First-principles data

DFT (r2SCAN) gives Cd impurity in orthorhombic zirconium disilicide (Cmcm) (chemical potentials bounded by the elemental phases or spontaneous vacancy formation, competing compounds not considered) (remark: this method missed its lab check) an equilibrium Ea for Si-vacancy-assisted diffusion from the ground-state site, Zr-rich of 1.42 eV and a Q (V_Si mechanism, equilibrium, Si-rich, from the most stable site) of 2.21 eV.